| Formula | Case | Theory | Remark | Attacked-Ga Bader charge [e] | Bader charge q(O) of the leaving atom [e] |
|---|---|---|---|---|---|
| amorphous-phase Ga2O3 | reaction Ga-O + H2 → Ga-H + H-O of one molecule with one Ga-O bond, at one 1.78 Å bond picked for a low transition state and for a low product, with the attacked Ga bonded to 4 O, and the leaving O to 2 Ga at an angle of 140° to the bond, before the molecule comes | r2SCAN+rVV10 | a learned potential made the glass | 1.94 | -1.29 |